Calculated properties

low-density a-InGaZnO4 model with ρ = 4.75 g·cm⁻³, Zn atom (bonded to 3 O; to 4 O without the defect; 3.05 Å from the defect) at an O vacancy holding one H (charge -1; as H on metal; the missing O was bonded to 1 In and 3 Zn; nearest metals Zn at 1.7 Å, In at 2.0 Å, Zn at 2.3 Å, Zn at 3.1 Å and Zn at 3.2 Å)
functional: LAK on r²SCAN geometries
remark: such values missed their lab check; a learned potential made the glass; it may ionize in a larger cell; metals trap two of the electrons, and in HSE06 such forms are almost never as stable as charge +1
⁶⁷Zn quadrupolar coupling constant C_Q: 49.6 MHz

amorphous gallium-zinc oxide (1:2 Ga:Zn), Zn atom (with a share of the trapped electrons; neighbours O at 1.95, 1.98 and 1.98 Å; nearest metal Zn at 2.59 Å; 2.32 Å from the defect) at interstitial H (charge -1; as a hydroxyl; nearest metals Zn at 2.3 Å, Zn at 2.4 Å, Ga at 2.6 Å, Ga at 2.6 Å and Ga at 2.9 Å)
functional: HSE06 on r²SCAN geometries
remark: such values missed their lab check; a learned potential made the glass; metals trap two of the electrons, and in HSE06 such forms are almost never as stable as charge +1
⁶⁷Zn quadrupolar coupling constant C_Q: 18.1 MHz
quadrupole asymmetry parameter η: 0.60

amorphous oxide with a metal composition of In:Ga:Zn = 1:1:2, Zn atom (bonded to 4 O; 3.77 Å from the defect) at an O vacancy (charge +2; the missing O was bonded to 2 Ga and 1 Zn; nearest metals Ga at 2.1 Å, Zn at 2.4 Å, Zn at 3.1 Å, Ga at 3.2 Å and Zn at 3.5 Å)
functional: LAK on r²SCAN geometries
remark: such values missed their lab check; a learned potential made the glass
⁶⁷Zn quadrupolar coupling constant C_Q: 14.6 MHz

amorphous oxide with a metal composition of In:Ga:Zn = 2:1:2, Zn atom (bonded to 4 O at 1.91 to 2.07 Å), melt-quench model no. 2, without defects
functional: r2SCAN
remark: such values missed their lab check; a learned potential made the glass; the sign means little, as η is near 1
⁶⁷Zn quadrupolar coupling constant C_Q: 18.3 MHz
quadrupole asymmetry parameter η: 0.97

amorphous oxide with a metal composition of In:Ga:Zn = 1:1:4, Zn atom (bonded to 4 O; 3.26 Å from the defect) at interstitial H (charge -1; as a hydroxyl; nearest metals Zn at 2.2 Å, Zn at 2.7 Å, In at 2.7 Å, Zn at 2.7 Å and Zn at 2.8 Å)
functional: LAK on r²SCAN geometries
remark: such values missed their lab check; a learned potential made the glass; it may ionize in a larger cell; metals trap two of the electrons, and in HSE06 such forms are almost never as stable as charge +1
⁶⁷Zn quadrupolar coupling constant C_Q: -10.9 MHz

amorphous oxide with a metal composition of In:Ga:Zn = 3:1:2, Zn atom (bonded to 4 O; 3.55 Å from the defect) at an O vacancy (charge 0; the missing O was bonded to 3 In and 1 Zn; nearest metals Zn at 1.5 Å, In at 2.0 Å, In at 2.4 Å, In at 2.7 Å and In at 3.4 Å)
functional: LAK on r²SCAN geometries
remark: such values missed their lab check; a learned potential made the glass; includes a lasting rearrangement of the glass
⁶⁷Zn quadrupolar coupling constant C_Q: -30.6 MHz

amorphous oxide with a metal composition of In:Ga:Zn = 1:3:6, Zn atom (bonded to 4 O; 3.58 Å from the defect) at interstitial H (charge -1; as H on metal; nearest metals Zn at 1.7 Å, In at 1.8 Å, In at 2.7 Å, Zn at 3.3 Å and In at 3.4 Å)
functional: LAK on r²SCAN geometries
remark: such values missed their lab check; a learned potential made the glass; usually not the lowest form at this charge
⁶⁷Zn quadrupolar coupling constant C_Q: -26.4 MHz

amorphous oxide with a metal composition of In:Ga:Zn = 2:3:1, Zn atom (bonded to 4 O; 3.77 Å from the defect) at an O vacancy (charge 0; the missing O was bonded to 1 In and 3 Ga; nearest metals In at 1.8 Å, Ga at 2.0 Å, Ga at 2.3 Å, Ga at 2.3 Å and Zn at 3.5 Å)
functional: HSE06 on r²SCAN geometries
remark: such values missed their lab check; a learned potential made the glass
⁶⁷Zn quadrupolar coupling constant C_Q: -28.9 MHz